Calculated properties

Formula	Space group	System	Functional	Remark	EA (semi-local DFT) [eV]	Depth of the valence band maximum below the vacuum level in semilocal DFT [eV]
BaO16Sm2W4	C2/c, no. 15	(001) facet	DFT-r2SCAN	4f levels left out	1.99	6.39
chalcopyrite AlCuTe2	-	(110) facet	r2SCAN+rVV10	-	3.29	4.99
hexagonal elpasolite Cs2F6GaNa	-	(01-12) facet	r2SCAN+rVV10	-	-0.20	7.17
Cu2CdGeS4	Pc	(010) surface	r2SCAN+rVV10	-	4.27	5.10